Computed values

Sc$_5$As$_3$ [P6$_3$/mcm, hexagonal], neutral Sc vacancy (VSc) (15-fold site), supercell size: 48 atoms by LDA => density of states within about 0.4 eV of the Fermi level 0.813 states/eV per atom
NbW$_2$TiO$_8$ [Cmmm, orthorhombic] by MS1 => density of states within about 0.4 eV of the Fermi level 0.388 states/eV per atom
HfTiRh6 [P4/mmm], neutral Hf vacancy, 32-atom cell by PBEsol => density of states within about 0.4 eV of the Fermi level 0.982 states/eV per atom
AlSrBa$_2$O [P4/mmm, tetragonal] by LDA => density of states within about 0.4 eV of the Fermi level 0.650 states/eV per atom
Ti$_3$WO$_8$ [Immm, orthorhombic], neutral O vacancy (VO) (site 1 of 3), supercell size: 36 atoms by rMS-RPBEl => density of states within about 0.4 eV of the Fermi level 0.396 states/eV per atom, spin polarisation near the Fermi level 46.07 %, net spin moment of the cell 5.97 μB, largest spin moment on one atom 1.122 μB
Zr$_6$Hf$_3$N [Cmc2$_1$, orthorhombic], F substituting for N (FN), 1 in every 4 substituted by HSE06 => density of states within about 0.4 eV of the Fermi level 0.515 states/eV per atom
RuSrO$_3$ [C222$_1$, orthorhombic], neutral Sr vacancy (VSr) (10-fold site), supercell size: 40 atoms by HSEsol => density of states within about 0.4 eV of the Fermi level 0.348 states/eV per atom
rutile RuO$_2$ by TPSS => density of states within about 0.4 eV of the Fermi level 0.644 states/eV per atom
Ge$_3$SiC [C2/m, monoclinic] by vdW-DF3-opt1 => density of states within about 0.4 eV of the Fermi level 0.090 states/eV per atom
CoIrTa [P6$_3$/mmc, hexagonal], Nb substituting for Ta (NbTa), 16.7% Nb-doped by PBEsol => density of states within about 0.4 eV of the Fermi level 0.675 states/eV per atom
Ag$_5$Pt$_2$Ni$_2$ [Immm, orthorhombic] by r2SCAN => density of states within about 0.4 eV of the Fermi level 0.523 states/eV per atom, spin polarisation near the Fermi level -42.95 %, largest spin moment on one atom 0.836 μB, energy of mixing from Ni4Ag5 and Pt4Ag5 in the I4/mmm structure -41.81 meV/atom
Ga$_2$Ni$_2$LaMg [P-3m1, trigonal], neutral antisite Mg on the Ni sublattice (MgNi), supercell size: 24 atoms by optPBE-vdW => density of states within about 0.4 eV of the Fermi level 0.626 states/eV per atom